{"formula": "gaseous Ta(OH)", "case": "name: hydroxotantalum", "xc": "ωB97M-V//ωB97X-D3(BJ)", "remark": "the singlet is spin-contaminated, so the true gap is probably about twice this", "E_el(S = 0) − E_el(S = 1) [eV]": 0.36}
{"formula": "gaseous Bi(OH)", "case": "name: hydroxobismuth", "xc": "ωB97M-V//ωB97X-D3(BJ)", "remark": "the singlet is spin-contaminated, so the true gap is probably about twice this", "E_el(S = 0) − E_el(S = 1) [eV]": 0.23}